Calculated properties

compound  symmetry  case  method  result
Fe2CoNiGe8  Immm  -  DFT-r2SCAN  cell volume per atom 16.7 Å³/atom
Hf2ZrTiO8  C2/m  +0.5% biaxial strain in the (001) plane  DFT-r2SCAN  harmonic mean of the directional hole effective masses 2.100 m_0; strain-induced change in total energy 0.547 meV per atom; mean in-plane stress σ_∥ (positive = tensile) 1.628 GPa